[ωB97X-D3(BJ)] the gas-phase protolysis In(NH2)2Cl + NH3 → In(NH2)3 + HCl: length of the newly formed In–N bond in the first product = 2.02 Å, MBO(In–N) for the new bond in the first product = 1.04, Hirshfeld charge of In in the first product = 0.70 e, H-Cl bond length in the second product (bond formed by the reaction) = 1.28 Å, Mayer bond index for the H-Cl bond formed in the second product = 0.99
[B3LYP-D4/C-PCM] second activated complex formed as HF acts with H3O⁺ to break the In–N bond of InF2(H2O)-NHIn(OH)2(H2O) (a cluster mimicking InN) in aqueous solution, 3 further explicit waters, etchant at 1 mol/L, its parts already together, a path on which the metal first binds the new group; at this point: In-N breaks and 2 H transfers: indium–nitrogen separation along the bond to the leaving group = 2.997 Å, magnitude of the imaginary vibrational frequency = 134 1/cm